Calculated properties

According to r2SCAN+rVV10, Rb3Au3As2 in R-3m has a ρ_calc of 7.09 g/cm3 and a cohesive energy of 3.05 eV atom⁻¹.